Formula, Space group, Case, Functional, Remark, Result
beta-silicon nitride, P6_3/m, "point defect Mn_Si, charge -2, spin 5/2, about Cs symmetry, nucleus: Si with 4 N at 1.65 to 1.76 Å, 3.04 Å from the atom with the most spin, mean of 2 alike", DD-PBE0 on HSE06 geometries, -, Voronoi spin population of the atom 0.014 electrons
3C-silicon carbide, F-43m, "point defect B_C, 3C polytype, charge +1, spin 1, about C3v symmetry, nucleus: Si with 3 C at 1.86 to 1.88 Å and 1 B at 2.02 Å, 2.02 Å from the atom with the most spin, mean of 3 alike", PBEsol on HSE06 geometries, the ground state is unsure, Voronoi spin population of the atom 0.077 electrons
diamond cubic silicon, Fd-3m, "F_i–Zn_Si complex, charge 0, spin 1/2, about Cs symmetry, nucleus: Si with 4 Si at 2.35 to 2.36 Å, 6.09 Å from the atom with the most spin, mean of 2 alike", HSE06, -, Voronoi spin population of the atom 0.024 electrons; s-projected spin magnetization within the atom's PAW sphere 0.001 electrons; spin-up minus spin-down p occupation in the atom's PAW sphere 0.009 electrons; atomic d spin population ρ_d (PAW sphere) 0.001 electrons
monoclinic hafnia, -, "Si_Hf–N_O complex, charge 0, spin 1/2, on the O site with 4 Hf at a mean 2.20 Å, about C1 symmetry, nucleus: Si with 3 O at 1.65 to 1.71 Å and 1 N at 1.77 Å, part of the defect, 1.77 Å from the atom with the most spin", PBEsol on HSE06 geometries, this charge is never the stable one, Voronoi spin population of the atom -0.003 electrons